Simulation summary

Ca4Bi2Sb (space group I-42d) | r²SCAN | lattice parameter a: 9.559 angstrom | c-axis lattice parameter: 9.645 angstrom
CrNi4(101) slab (space group I4/m), 8.7-Å-thick slab | optB88-vdW (remark: doubtful: it includes the strain energy of another functional's geometry) | surface energy per unit area: 3.23 J/m²
NiAs-type TiSe, Na at the Ti position, 1 in every 18 substituted | PBEsol | electronic density of states near the Fermi level (within about 0.4 eV): 0.681 states/eV per atom
Ba4Zn2In(10-11) slab (space group R-3m), 4.9-Å-thick slab | r2SCAN+SOC | surface energy per unit area: 0.40 J/m²
MgCu2In2S5 (space group Cm) | HSE06 | calculated min. direct gap: 1.308 eV
langasite-type Ca3Al3Si2NbO14, Co at the Al position, 1 in every 6 substituted | PBEsol+DMFT | largest screened d-shell local moment in the paramagnetic phase: 3.678 μB | max. instantaneous d moment: 3.715 μB
W2TiVO8 (space group Imm2), neutral W vacancy (site 1 of 2), supercell size: 36 atoms | r²SCAN | electronic density of states near the Fermi level (within about 0.4 eV): 0.246 states/eV per atom | spin polarization near the Fermi level: 48.53 % | total spin moment ms of the cell: 6.899 μB | largest single-site spin moment (m_max): 1.758 μB
1T-HfS2, Li at the Hf position, 1 in every 9 substituted | PBEsol (remark: doubtful: it includes the strain energy of another functional's geometry) | substitutional energy: 5.66 eV
Ti2V2Ir(110) slab (space group I4/mmm), 8.6-Å-thick slab | LDA | work function: 4.20 eV
ordered Zn0.5Cd0.5Se2 (space group P2_1/c) | PBEsol | calculated E_gap: 0.59 eV
perovskite SrHfS3(100) slab, 14.1-Å-thick slab | vdW-DF3-opt1 (remark: doubtful: it includes the strain energy of another functional's geometry) | surface energy per unit area: 0.77 J/m²
α-cristobalite GeO2 (space group P41212), Be substituting for Ge, 1 in 8 | r²SCAN | total spin moment ms of the cell: 2 μB | largest single-site spin moment (m_max): 0.442 μB
Fe4Al3, thin (001)-oriented layer, ~10 Å thick ({100} of the parent cubic lattice), outermost Al replaced by In | PBEsol+DMFT | largest screened d-shell local moment in the paramagnetic phase: 1.841 μB | max. instantaneous d moment: 2.332 μB
Sr3Zn8Ga3 (space group C2/m) | r2SCAN+SOC | electronic density of states near the Fermi level (within about 0.4 eV): 0.379 states/eV per atom
CrFe4Ir4 (space group I4/mmm) | mBEEF (remark: doubtful: it includes the strain energy of another functional's geometry) | mixing energy relative to Fe5Ir4 and Cr5Ir4 in the I4/mmm structure: 38.07 meV/atom
HfPd3Al2 (space group P-3m1) | PBEsol | bulk modulus B0: 169 GPa